| crystal | symmetry | system | theory | IP [eV] |
|---|---|---|---|---|
| matlockite (PbFCl) | P4/nmm | (100) surface, 4.1 Å film | PBEsol | 7.03 |